Relaxed structures from a DFT study of these cases:
- C on O's site with added H near the interface of amorphous Al2O3 on amorphous InGaZnO4
- C on O's site near the interface of amorphous Al2O3 on amorphous InGaZnO4

They can include metastable forms and reference structures, such as a clean host or a free molecule. Learned potentials proposed many of the starting structures, and made any amorphous part.

A periodic cell (Al52CGa20In20O157Zn20, charge +2), relaxed in r2SCAN:
270
Lattice="11 0 0 0 11 0 0 0 25.6374" pbc="T T T"
O 7.523 9.506 0.216
O 0.267 9.92 0.223
Ga 8.295 3.678 0.312
In 2.521 3.905 0.476
Zn 6.879 0.279 0.621
O 5.655 7.21 0.621
Zn 3.53 0.547 0.657
Ga 5.761 5.327 0.955
In 3.546 7.485 1.042
In 9.381 9.11 0.972
O 8.95 5.267 1.071
In 10.912 6.14 1.117
O 1.381 7.708 1.131
O 5.899 3.201 1.176
O 3.886 5.291 1.39
O 3.3 9.839 1.608
O 0.398 0.976 1.738
O 3.136 2.191 1.695
O 9.057 2.599 1.652
Zn 10.959 2.915 1.688
Zn 1.419 9.626 1.825
O 0.933 4.514 2.141
O 5.798 0.322 2.351
O 9.584 7.557 2.421
O 8.795 10.525 2.518
Ga 5.724 2.153 2.615
O 6.352 5.541 2.759
Zn 8.422 5.775 2.912
Ga 10.348 0.325 3.072
O 4.203 7.622 3.062
Zn 4.47 4.833 3.311
Ga 2.797 2.063 3.483
Zn 8.774 2.855 3.537
O 0.39 9.749 3.504
In 4.247 9.802 3.45
O 0.862 6.722 3.766
O 4.531 2.876 3.91
Ga 10.578 8.018 3.901
O 7.082 2.049 3.95
Ga 1.168 4.848 4.001
In 7.271 10.872 3.995
O 1.393 2.925 4.203
O 9.467 4.517 4.165
Zn 2.671 7.205 4.162
In 6.013 7.152 4.221
O 3.018 0.407 4.313
O 6.005 9.272 4.363
O 9.976 1.392 4.526
O 3.016 5.27 4.484
O 7.994 6.912 4.857
O 2.943 8.865 5.128
Zn 1.525 10.173 5.092
O 6.519 4.464 5.33
Ga 5.799 2.812 5.418
Zn 0.102 2.953 5.628
O 10.447 8.246 5.697
O 8.192 10.289 5.79
O 0.699 4.891 5.922
In 8.477 5.015 5.922
O 5.691 1.044 5.953
O 5.119 6.756 6.087
Zn 3.769 0.652 6.183
In 9.721 0.532 6.511
In 8.504 8.225 6.494
Zn 0.187 6.643 6.645
In 2.861 5.097 6.691
O 0.618 10.691 6.69
In 3.858 8.146 6.899
O 4.587 3.602 6.958
O 9.878 2.626 7.118
O 1.57 2.422 7.222
Zn 5.83 5.289 7.207
C 2.582 1.708 7.403
O 9.342 6.367 7.386
O 4.339 10.181 7.387
In 6.484 10.754 7.51
O 1.61 7.776 7.592
O 7.535 4.329 7.748
O 7.045 8.743 7.857
Ga 0.795 9.408 7.99
O 8.429 0.458 8.19
In 8.109 2.531 8.619
Ga 4.646 2.746 8.558
O 3.04 1.657 8.661
O 6.103 1.709 8.725
O 10.146 9.159 8.793
In 0.173 3.122 8.889
Zn 8.501 5.508 9.031
O 4.184 8.05 9.015
O 5.928 5.957 9.154
O 2.079 9.941 9.269
Ga 3.929 9.859 9.272
Zn 2.204 7.136 9.36
O 10.972 1.154 9.553
O 9.384 3.833 9.74
In 6.343 8.026 9.677
O 5.642 10.253 9.854
O 1.643 4.067 9.95
Zn 1.657 0.53 10.135
In 9.421 10.923 10.075
O 4.429 3.533 10.202
Ga 9.977 7.92 10.21
O 8.305 7.05 10.253
Ga 4.782 5.34 10.43
O 0.454 6.879 10.356
Zn 6.215 1.016 10.607
O 8.1 1.472 10.634
O 3.222 6.373 10.779
Ga 2.798 3.148 11.123
O 9.736 9.352 11.4
O 2.226 1.491 11.612
In 1.141 5.388 11.694
In 9.189 2.829 11.823
O 3.399 9.359 11.767
O 5.485 5.934 12.043
Ga 4.222 7.53 11.968
O 5.913 8.458 11.973
Zn 7.62 6.303 12.067
O 5.217 1.21 12.203
O -0.001 3.657 12.284
O 8.142 4.54 12.423
Zn 4.988 10.31 12.439
O 2.843 4.29 12.515
O 10.154 1.038 12.734
Ga 0.974 1.307 12.995
Ga 9.81 8.969 13.209
O 8.326 7.759 13.28
Ga 2.293 9.107 13.287
O 0.559 8.287 13.441
Zn 4.351 4.892 13.471
O 3.254 7.355 13.485
Ga 5.941 2.019 13.657
O 7.803 2.167 13.72
O 0.504 5.65 13.681
Ga 6.701 8.44 13.794
O 1.603 10.785 13.819
O 5.88 3.822 13.984
Al 0.074 3.998 14.109
Al 7.745 4.058 14.074
O 6.257 10.201 14.051
O 1.011 2.506 14.331
Al 0.636 7.019 14.705
O 9.521 9.952 14.702
In 9.332 1.069 14.798
O 9.431 3.767 14.845
O 7.473 5.593 15.03
O 3.156 9.261 15.053
O 5.73 7.62 15.219
O 5.318 1.457 15.344
O 4.141 5.714 15.329
Al 3.665 7.534 15.315
Al 1.988 10.477 15.575
O 2.002 6.796 15.74
O 10.227 7.273 15.702
Al 6.188 10.944 15.662
O 3.091 3.423 15.808
Al 5.838 5.718 15.833
O 0.681 4.278 16.041
Al 1.433 2.532 16.077
Al 2.47 5.066 16.08
Al 8.645 6.521 16.055
O 7.818 0.344 16.212
Al 9.855 9.009 16.232
O 2.284 1.013 16.285
O 8.17 8.264 16.349
O 0.557 9.68 16.324
Al 4.612 2.773 16.387
O 10.554 1.881 16.475
Al 9.809 3.572 16.67
O 5.759 4.114 16.748
O 5.542 9.765 16.785
Al 6.514 8.235 16.936
O 8.078 2.822 17.241
O 8.927 5.153 17.183
O 3.966 7.687 17.285
O 6.646 6.405 17.365
Al 7.28 4.336 17.618
O 2.781 10.203 17.713
Al 7.889 1.167 17.772
O 2.529 5.225 17.848
O 4.317 1.96 17.911
Al 4.22 9.326 17.856
O 1.557 2.595 18.04
Al 1.057 9.619 18.029
Al 2.666 1.078 18.126
Al 2.733 6.895 18.321
O 10.149 9.115 18.384
O 10.333 3.527 18.482
O 1.374 7.983 18.547
O 6.481 0.546 18.645
Al 10.891 1.796 18.609
Al 1.162 4.316 18.633
O 9.323 0.823 18.733
O 6.734 8.515 18.715
O 0.868 0.21 18.804
O 0.127 5.768 18.853
Al 7.205 6.802 19.143
Al 9.463 5.071 19.179
Al 10.701 7.455 19.219
O 7.467 4.769 19.323
O 8.949 6.866 19.293
Al 5.123 1.541 19.462
O 4.561 9.368 19.642
Al 9.481 10.295 19.595
Al 6.385 9.991 19.787
O 3.346 0.928 19.879
O 3.454 6.76 19.935
O 1.867 4.257 20.339
O 0.444 1.922 20.42
O 5.988 2.83 20.444
O 5.951 6.412 20.352
O 8.007 10.174 20.487
Al 0.971 0.207 20.684
Al 4.843 7.786 20.734
Al 6.157 4.646 20.772
O 2.08 9.781 20.833
O 5.576 0.38 20.882
O 9.772 4.737 20.907
Al 3.759 10.509 20.928
Al 2.944 5.49 21.046
O 0.105 7.505 20.956
O 10.458 10.335 21.026
Al 1.278 3.008 21.461
O 6.198 8.802 21.472
O 4.373 4.596 21.64
Al 1.665 8.187 21.737
Al 6.595 1.693 21.803
Al 0.045 5.809 21.771
O 3.603 8.236 22
O 1.805 6.29 22.137
Al 7.598 9.64 22.119
O 8.268 2.357 22.228
O 7.204 4.864 22.278
Al 8.896 4.201 22.363
O 0.979 0.481 22.508
O 2.67 2.481 22.507
O 0.384 3.959 22.62
O 3.852 10.953 22.742
Al 10.61 10.242 22.83
Al 4.126 3.39 22.914
O 7.002 0.127 23.009
O 9.061 9.093 22.98
O 5.597 2.414 23.123
O 9.78 5.946 23.064
Al 2.448 0.866 23.285
O 0.77 8.867 23.251
O 5.033 6.452 23.629
Al 4.137 7.915 23.619
Al 6.59 5.769 23.669
Al 9.275 7.468 23.729
Al 5.342 10.849 23.705
Al 8.694 1.715 23.839
O 9.999 0.541 24.18
O 9.306 3.531 24.213
O 7.581 7.174 24.195
O 5.335 9.148 24.232
Al 0.085 3.947 24.32
O 4.047 3.493 24.697
O 2.819 8.039 24.76
O 2.131 0.563 24.956
Al 5.703 2.655 25.006
Al 1.034 8.395 24.982
O 6.681 4.596 25.054
O 5.176 0.82 25.212
O 7.498 1.952 25.163
O 1.002 5.17 25.178
O 10.268 7.666 25.195
Al 6.531 8.239 25.164
O 0.589 2.611 25.377
Al 0.424 0.765 25.491

A periodic cell (Al52CGa20In20O157Zn20, charge +2), relaxed in r2SCAN:
270
Lattice="11 0 0 0 11 0 0 0 25.6374" pbc="T T T"
Ga 8.302 3.689 0.248
O 7.49 9.516 0.208
O 0.261 9.922 0.222
In 2.492 3.902 0.447
Zn 6.878 0.297 0.665
Zn 3.52 0.554 0.692
O 5.676 7.197 0.677
O 8.92 5.317 0.944
In 9.354 9.135 0.94
Ga 5.745 5.29 0.97
In 3.542 7.498 1.043
In 10.896 6.147 1.082
O 1.37 7.708 1.134
O 5.858 3.226 1.158
O 3.854 5.302 1.349
O 9.066 2.614 1.577
O 3.258 9.844 1.649
O 0.381 0.972 1.724
Zn 10.961 2.919 1.667
O 3.179 2.215 1.755
Zn 1.37 9.604 1.852
O 0.938 4.528 2.081
O 5.744 0.372 2.387
O 9.517 7.6 2.398
O 8.717 10.571 2.475
Ga 5.625 2.215 2.611
O 6.306 5.488 2.814
Zn 8.367 5.836 2.76
Ga 10.294 0.327 3.035
O 4.134 7.568 3.089
Zn 4.229 4.896 3.252
Ga 2.771 2.129 3.537
Zn 8.801 2.866 3.467
O 0.32 9.751 3.535
In 4.189 9.806 3.486
O 0.739 6.734 3.747
O 9.584 4.597 3.798
O 7.064 2.165 3.883
Ga 10.463 8.029 3.931
O 4.534 2.995 3.966
Ga 0.86 4.841 3.971
In 7.203 10.937 4
O 1.254 2.922 4.124
Zn 2.549 7.179 4.152
In 6.017 7.164 4.161
O 3.004 0.464 4.365
O 5.962 9.27 4.354
O 9.898 1.379 4.482
O 2.792 5.232 4.483
O 8.007 6.908 4.817
O 2.892 8.849 5.109
Zn 1.517 10.217 5.09
Ga 5.944 2.871 5.4
In 8.962 5.046 5.729
Zn 0.342 2.79 5.786
O 7.036 4.309 5.755
O 10.372 8.171 5.753
O 8.14 10.257 5.755
O 5.754 1.057 5.853
O 0.238 4.874 5.88
O 5.062 6.644 6.01
Zn 3.821 0.814 6.217
In 9.684 0.488 6.443
In 8.429 8.171 6.518
O 2.243 2.053 6.62
In 3.055 5.066 6.65
O 0.583 10.67 6.689
O 4.724 3.6 6.835
Zn 0.204 6.635 6.768
In 3.905 8.18 6.833
O 9.908 2.554 7.076
Zn 6.096 5.406 7.179
O 4.287 10.272 7.332
In 6.489 10.761 7.433
O 9.159 6.256 7.454
O 1.574 7.759 7.606
O 6.923 8.73 7.799
C 2.074 2.178 7.892
Ga 0.767 9.395 8
O 8.486 0.344 8.188
Ga 5.304 3.103 8.511
O 7.001 4.01 8.482
O 6.087 1.492 8.682
O 2.941 1.694 8.676
In 8.256 2.386 8.667
O 10.135 9.096 8.82
In 0.293 3.133 8.924
O 4.086 8.097 8.908
Zn 8.357 5.403 9.135
O 5.885 6.152 9.1
Ga 3.89 9.906 9.196
O 2.04 9.963 9.274
Zn 2.223 7.23 9.416
O 10.917 1.201 9.733
O 9.472 3.821 9.678
In 6.337 8.117 9.724
O 5.572 10.186 9.907
O 1.72 4.136 10.037
O 4.536 3.607 10.107
In 9.445 10.857 10.12
Zn 1.649 0.557 10.16
Ga 9.986 7.857 10.246
O 8.29 7.039 10.272
Ga 4.831 5.408 10.419
O 0.498 6.88 10.406
Zn 6.197 0.978 10.582
O 8.108 1.418 10.656
O 3.29 6.436 10.793
Ga 2.933 3.141 11.056
O 9.744 9.295 11.436
O 2.287 1.518 11.617
In 1.229 5.365 11.73
In 9.236 2.792 11.819
O 3.398 9.355 11.809
O 5.548 5.953 12.041
Ga 4.251 7.55 12.016
O 5.931 8.481 12.01
Zn 7.634 6.291 12.1
O 5.248 1.22 12.2
O 0.01 3.668 12.309
O 8.184 4.519 12.412
O 2.964 4.262 12.479
Zn 4.98 10.326 12.454
O 10.199 1.034 12.767
Ga 1.027 1.336 12.994
Ga 9.83 8.939 13.245
O 8.34 7.74 13.316
Ga 2.3 9.105 13.312
Zn 4.41 4.893 13.479
O 3.273 7.34 13.518
O 0.58 8.272 13.478
Ga 5.981 2.015 13.659
O 7.844 2.159 13.732
O 0.616 5.626 13.724
Ga 6.723 8.452 13.817
O 1.62 10.794 13.828
O 5.927 3.818 13.989
Al 0.096 3.995 14.121
Al 7.785 4.051 14.072
O 6.273 10.211 14.065
O 1.046 2.517 14.348
Al 0.674 7.008 14.741
O 9.532 9.935 14.726
In 9.365 1.051 14.809
O 9.459 3.785 14.861
O 7.494 5.587 15.037
O 3.168 9.259 15.073
O 5.749 7.621 15.234
O 5.342 1.46 15.345
O 4.165 5.708 15.341
Al 3.69 7.533 15.338
Al 1.997 10.479 15.58
O 10.249 7.259 15.718
Al 6.207 10.947 15.675
O 3.11 3.419 15.824
Al 5.861 5.71 15.843
O 2.031 6.8 15.792
Al 1.454 2.53 16.094
O 0.7 4.273 16.087
Al 2.497 5.061 16.095
Al 8.664 6.511 16.063
O 7.837 0.34 16.225
O 2.3 1.008 16.299
Al 9.872 8.998 16.258
O 0.574 9.675 16.337
Al 4.632 2.766 16.393
O 8.188 8.251 16.367
O 10.571 1.875 16.484
Al 9.831 3.57 16.682
O 5.777 4.106 16.757
O 5.562 9.768 16.797
Al 6.528 8.23 16.946
O 8.941 5.148 17.2
O 8.097 2.817 17.253
O 3.994 7.689 17.3
O 6.658 6.399 17.376
Al 7.294 4.328 17.628
O 2.798 10.201 17.734
Al 7.905 1.164 17.782
O 4.332 1.948 17.913
O 2.557 5.218 17.864
Al 4.239 9.329 17.866
Al 1.075 9.616 18.039
Al 2.68 1.072 18.137
O 1.572 2.585 18.056
Al 2.746 6.895 18.319
O 10.156 9.108 18.387
O 10.347 3.52 18.495
Al 10.904 1.789 18.62
Al 1.175 4.314 18.625
O 1.385 7.98 18.559
O 6.497 0.545 18.659
O 9.336 0.817 18.745
O 6.746 8.511 18.727
O 0.877 0.203 18.817
O 0.14 5.763 18.859
Al 9.476 5.065 19.183
Al 7.215 6.796 19.151
Al 10.71 7.449 19.226
O 7.47 4.764 19.333
O 8.959 6.859 19.302
Al 5.131 1.536 19.465
Al 9.49 10.287 19.602
O 4.576 9.37 19.653
Al 6.398 9.989 19.795
O 3.361 0.926 19.889
O 3.464 6.764 19.937
O 1.884 4.253 20.333
O 0.451 1.912 20.433
O 5.977 2.832 20.448
O 5.959 6.413 20.361
O 8.017 10.167 20.499
Al 0.978 0.201 20.697
Al 4.851 7.787 20.738
Al 6.156 4.646 20.771
O 2.091 9.779 20.844
O 5.588 0.377 20.893
O 9.771 4.729 20.912
Al 3.769 10.508 20.939
Al 2.949 5.493 21.042
O 0.105 7.501 20.964
O 10.467 10.325 21.033
Al 1.294 3.008 21.453
O 6.202 8.8 21.491
O 4.376 4.605 21.651
Al 1.669 8.181 21.738
Al 6.583 1.693 21.8
Al 0.049 5.8 21.777
O 3.609 8.232 22.005
O 1.811 6.291 22.135
Al 7.602 9.637 22.131
O 8.253 2.344 22.213
O 7.196 4.86 22.281
Al 8.881 4.185 22.353
O 0.983 0.467 22.526
O 2.675 2.465 22.5
O 0.411 3.971 22.606
Al 10.614 10.229 22.834
O 3.862 10.948 22.757
Al 4.121 3.385 22.909
O 7.015 0.128 23.032
O 9.065 9.086 22.986
O 5.587 2.405 23.125
O 9.781 5.936 23.07
Al 2.455 0.859 23.297
O 0.777 8.861 23.253
Al 4.131 7.922 23.625
Al 6.583 5.768 23.669
O 5.029 6.461 23.675
Al 9.269 7.457 23.729
Al 5.348 10.847 23.731
Al 8.66 1.675 23.821
O 9.989 0.531 24.181
O 9.309 3.509 24.175
O 7.573 7.173 24.196
Al 0.08 3.95 24.295
O 5.322 9.144 24.255
O 4.029 3.483 24.691
O 2.817 8.052 24.772
O 2.139 0.567 24.974
Al 5.692 2.654 25.001
O 6.665 4.587 25.039
Al 1.029 8.399 24.983
O 0.991 5.184 25.142
O 5.168 0.82 25.237
O 7.48 1.955 25.153
O 10.263 7.678 25.189
Al 6.516 8.222 25.176
O 0.606 2.616 25.354
Al 0.421 0.765 25.481

A periodic cell (Al52CGa20In20O157Zn20, charge +5, net moment 1 μB), relaxed in r2SCAN:
270
Lattice="11 0 0 0 11 0 0 0 25.6374" pbc="T T T"
O 0.276 10.085 0.144
Ga 8.373 3.619 0.237
O 7.524 9.518 0.253
In 2.584 3.897 0.502
Zn 3.579 0.464 0.624
Zn 6.913 0.307 0.692
O 5.67 7.171 0.672
Ga 5.775 5.278 0.993
In 3.542 7.49 1.015
In 9.406 9.163 0.983
O 1.349 7.77 1.118
O 5.844 3.165 1.167
O 9.016 5.161 1.179
In 10.961 6.096 1.192
O 3.893 5.283 1.408
O 9.13 2.475 1.55
Zn 0.012 2.689 1.504
O 3.3 9.787 1.561
O 3.319 2.112 1.781
Zn 1.406 9.823 1.756
O 1.021 4.266 2.11
O 0.81 1.038 2.332
O 5.733 0.254 2.363
O 9.487 7.558 2.414
Ga 5.29 2.065 2.485
O 8.852 10.595 2.512
O 6.342 5.486 2.829
Zn 8.364 5.843 2.906
O 4.195 7.627 3.03
Ga 10.38 0.297 3.228
Ga 2.288 1.79 3.315
Zn 4.489 4.693 3.295
Zn 8.762 2.865 3.367
In 4.274 9.772 3.391
O 0.81 6.578 3.481
O 0.385 9.661 3.471
O 7.082 2.045 3.752
Ga 10.603 7.946 3.812
Ga 1.273 4.762 3.925
O 4.527 2.848 3.992
Zn 2.568 7.232 3.988
In 7.258 10.89 3.99
In 5.901 7.124 4.25
O 2.989 0.321 4.252
O 9.469 4.351 4.361
O 3.051 5.338 4.365
O 6.004 9.243 4.392
O 1.486 2.956 4.459
O 9.915 1.443 4.58
O 7.877 6.798 4.874
Ga 6.001 2.68 5.148
O 2.918 8.769 5.091
Zn 1.541 10.099 5.063
Zn 10.861 3.181 5.528
O 6.324 4.369 5.641
O 10.456 8.106 5.596
O 8.258 10.265 5.754
O 5.871 1.001 5.882
O 0.864 5.045 5.879
Zn 3.934 0.647 5.952
In 8.376 5.006 5.983
O 4.872 6.632 6.133
In 8.548 8.202 6.411
In 9.775 0.572 6.496
In 2.941 5.21 6.468
O 0.54 10.531 6.606
Zn 0.191 6.647 6.693
O 2.297 1.505 6.773
In 3.842 8.248 6.908
O 9.995 2.659 7.214
O 3.952 2.941 7.213
O 4.388 10.256 7.229
C 2.655 2.569 7.276
Zn 5.844 5.335 7.342
O 9.376 6.347 7.393
In 6.595 10.675 7.43
O 1.681 7.707 7.571
O 6.969 8.583 7.655
O 1.912 3.425 7.871
O 7.572 4.409 7.877
Ga 0.784 9.354 7.953
O 8.475 0.487 8.139
In 8.13 2.552 8.618
O 10.096 9.095 8.713
O 6.197 1.804 8.773
Ga 4.54 2.387 8.974
In 0.166 3.073 9.043
O 4.2 8.287 9.029
Zn 8.637 5.524 9.072
Ga 4.02 10.177 9.111
O 5.768 6.008 9.153
O 2.01 9.748 9.305
O 3.551 0.947 9.439
O 0.139 1.075 9.577
Zn 2.24 7.709 9.563
In 6.337 8.07 9.587
O 5.921 10.218 9.614
O 9.362 3.794 9.881
In 9.511 10.896 9.945
O 8.285 7.057 10.244
Ga 9.961 7.93 10.188
Zn 1.812 0.427 10.259
O 4.133 3.628 10.251
O 0.5 7 10.39
Ga 4.691 5.372 10.46
Zn 6.347 0.829 10.604
O 8.19 1.374 10.629
O 1.175 3.904 10.661
O 3.211 6.527 10.784
Ga 2.701 3.131 11.42
O 9.763 9.387 11.357
O 2.241 1.432 11.837
In 9.05 2.798 11.849
In 1.408 5.717 11.779
O 3.321 9.443 11.886
O 5.519 5.992 12.01
Zn 7.6 6.304 12.043
Ga 4.239 7.654 11.985
O 5.867 8.578 11.983
O 5.3 1.239 12.152
O 8.337 4.603 12.514
Zn 4.886 10.405 12.547
O 2.883 4.43 12.659
O 10.194 1.326 12.792
Ga 9.771 8.917 13.129
Ga 0.999 1.265 13.159
O 8.268 7.778 13.233
O 0.523 8.179 13.371
Ga 2.216 9.106 13.352
Zn 4.453 5.016 13.501
O 3.236 7.318 13.462
Ga 5.949 2.05 13.639
O 0.285 5.524 13.551
O 7.813 2.205 13.72
Ga 6.664 8.491 13.781
O 5.924 3.86 13.934
O 1.413 10.712 13.972
Al 7.75 4.113 14.122
O 6.224 10.251 14.081
O 1.016 2.695 14.264
Al 0.025 4.099 14.495
Al 0.549 6.915 14.628
O 9.509 9.959 14.591
In 9.288 1.066 14.814
O 9.368 3.805 14.972
O 7.452 5.636 15.056
O 3.096 9.238 15.065
O 5.721 7.663 15.231
O 5.326 1.509 15.33
Al 3.634 7.529 15.312
O 4.159 5.737 15.375
O 1.952 6.728 15.615
O 10.166 7.222 15.635
Al 1.947 10.423 15.714
Al 6.158 10.982 15.69
O 3.075 3.428 15.832
Al 5.845 5.774 15.889
Al 1.415 2.552 16.102
O 0.699 4.333 16.137
Al 2.524 5.083 16.104
Al 8.592 6.514 16.147
Al 9.824 8.988 16.083
O 7.814 0.333 16.227
O 2.227 1.028 16.271
O 10.527 1.914 16.399
Al 4.607 2.795 16.395
O 8.181 8.3 16.372
O 0.454 9.664 16.392
Al 9.667 3.491 16.807
O 5.746 4.145 16.771
O 5.498 9.796 16.8
Al 6.517 8.296 16.952
O 8.012 2.788 17.317
O 8.876 5.122 17.251
O 3.908 7.693 17.269
O 6.673 6.46 17.383
O 2.696 10.185 17.643
Al 7.232 4.318 17.7
Al 7.89 1.121 17.812
Al 4.16 9.335 17.845
O 4.287 1.939 17.88
O 2.523 5.251 17.859
Al 2.628 1.073 18.132
O 1.514 2.593 18.069
Al 0.953 9.6 18.107
Al 2.728 6.906 18.362
O 6.463 0.536 18.644
O 10.289 3.487 18.552
Al 1.15 4.342 18.633
O 1.372 7.976 18.592
O 10.172 9.096 18.557
O 6.742 8.552 18.727
O 9.339 0.813 18.766
Al 10.905 1.797 18.767
O 0.882 0.216 18.884
O 0.087 5.752 18.873
Al 7.205 6.843 19.179
Al 9.435 5.063 19.271
Al 10.692 7.443 19.292
Al 5.093 1.545 19.429
O 7.445 4.78 19.38
O 8.937 6.857 19.364
O 4.527 9.377 19.624
Al 9.468 10.29 19.655
Al 6.373 10.007 19.796
O 3.359 0.902 19.853
O 3.458 6.764 19.95
O 1.885 4.272 20.321
O 5.915 2.877 20.383
O 5.944 6.45 20.367
O 0.469 1.903 20.548
O 7.99 10.179 20.523
Al 4.816 7.795 20.739
Al 0.966 0.203 20.793
Al 6.124 4.688 20.793
O 5.592 0.413 20.879
Al 3.783 10.507 20.925
O 9.772 4.691 20.985
O 0.123 7.481 21.01
O 2.083 9.828 20.955
Al 2.945 5.504 21.064
O 10.453 10.364 21.08
Al 1.337 3.056 21.478
O 6.137 8.843 21.468
O 4.37 4.616 21.65
Al 6.517 1.781 21.714
Al 1.679 8.153 21.795
Al 0.059 5.783 21.854
O 3.6 8.215 22.018
Al 7.568 9.58 22.122
O 8.185 2.323 22.191
O 1.83 6.284 22.178
O 7.17 4.86 22.3
O 2.735 2.428 22.431
Al 8.834 4.147 22.412
O 0.511 4.003 22.658
O 3.942 10.904 22.725
O 0.949 0.445 22.787
Al 10.488 10.057 22.807
Al 4.131 3.406 22.915
O 9.007 8.949 22.924
O 7.067 0.087 23.079
O 5.592 2.416 23.111
O 9.812 5.931 23.128
Al 2.587 0.85 23.249
O 0.733 8.814 23.273
Al 4.147 7.878 23.632
Al 8.394 1.373 23.694
Al 6.58 5.742 23.72
O 5.014 6.402 23.67
Al 5.385 10.796 23.748
Al 9.255 7.404 23.802
O 9.803 0.353 23.986
O 9.284 3.589 24.167
Al 0.05 3.9 24.313
O 7.571 7.13 24.272
O 5.359 9.098 24.255
O 4.034 3.465 24.69
O 2.807 8.028 24.745
Al 0.465 0.675 24.767
O 2.267 0.61 24.917
Al 5.715 2.652 25.011
Al 1.025 8.4 25.008
O 7.49 1.921 25.142
O 6.702 4.558 25.086
O 5.212 0.801 25.212
O 0.465 2.413 25.23
O 10.256 7.707 25.245
Al 6.546 8.22 25.237
O 0.981 5.053 25.256
